H-terminated Si(100)-(2×1) (one H per dimer atom), Al atom (bonded to H and 3 Cl) of intact adsorbed AlCl3, coverage 0.85 × 10¹⁴ cm⁻² / PBEsol ΔSCF on r2SCAN+rVV10 geometries (remark: not checked against measurements) / Al 2p3/2 binding energy shift relative to Al bonded to 3 Cl in gas-phase AlCl3: -2.84 eV
tetragonal (P42/nmc) ZrO2 with Si on 6.25% of the cation sites and Ce on 6.25% of the cation sites, stress-free, one quasi-random Zr28Si2Ce2O64 cell / r2SCAN+rVV10 (remark: this method missed its lab check; the tetragonal cell is distorted, and is tetragonal only on average; the cell is held, and may deform if free) / direction-averaged clamped-strain static permittivity: 45.7 / lowest eigenvalue of the clamped static dielectric tensor: 20.5 / intermediate principal component of the static permittivity tensor (clamped): 43.7 / maximum principal value of the clamped static dielectric tensor (constant strain): 73.0
Cu2Al3 (P-3m1), point defect Cu_Al, Al site with multiplicity 1 and Wyckoff letter a / r²SCAN / relaxation volume V_rel calculated with a supercell of 180 lattice sites: -3.7 Å^3 / nearest defect atom–Cu distance: 2.51 Å / Bader net charge of the copper atom forming the defect: -0.16 e
clean (111) surface of copper, O atom (bonded to C, and to Cu of the surface) of intact adsorbed MeCHO, coverage 1.14 × 10¹⁴ cm⁻² / RPBE ΔSCF on r2SCAN+rVV10 geometries / O 1s BE (vs. EF, one-point calibration to experiment): 531.67 eV